First-principles data

DFT-PBEsol gives Ag2CaGeCl6 [R3] (remark: doubtful) a hole effective mass (harmonic mean over directions) of 1.625 m0.
DFT (LDA) gives B2O6SnTi [R-3] a hole effective mass (harmonic mean over directions) of 1.091 m0.